Compound & Space group & Case & Functional & Remark & ⟨v_F⟩ [×10⁵ m/s] \\
\hline
tetragonal Ta2Se8I & I422 & r2SCAN structure & DFT-HSE06 & without dispersion, so weakly bound layers or chains may lie too far apart; this method found a gap on its coarse mesh, which may be false & 6.42 \\
rhombohedral RbGa7 & R-3m & r2SCAN structure & DFT-r2SCAN & - & 6.23 \\
ZrNiAl-type LaPtSn & - & r2SCAN structure & DFT-PBEsol & - & 3.80 \\
monoclinic Sc3RuC4 & C2/m & r2SCAN structure, axes b < c < a & LAK & - & 4.24 \\
orthorhombic Mo2RuB2 & Pnnm & r2SCAN structure, axes c < a < b & DFT-r2SCAN & - & 3.21 \\
orthorhombic Hf3Ni2Si3 & Cmcm & r2SCAN structure, axes a < b < c & DFT-PBEsol & - & 3.97 \\
cubic Hf3Au2Al & Fd-3m & r2SCAN structure & r²SCAN with spin–orbit coupling & - & 2.10 \\
LiAu3 & Pm-3m & r2SCAN structure & DFT-HSE06 & - & 11.9 \\